First-principles data

With HSE, we obtain for the (110) face of Sr2SbBr (space group No. 141) (9.2 Å film) a surface energy σ of 0.6 J m-2.

Calculations on the (110) surface of Pu (space group Fddd) (10.3 Å film) with r²SCAN yield a surface energy σ of 1.7 J m-2.

Calculations on the (10-11) face of Au2Sn3 (space group No. 167) (11.7 Å film) with r²SCAN-L (remark: doubtful: it includes the strain energy of another functional's geometry) yield a surface energy σ of 0.4 J m-2.

With GGA-PBEsol, we obtain for the (11-20) surface of Co3PdNi (space group R3m) (8.9 Å film) a surface energy σ of 2.3 J m-2.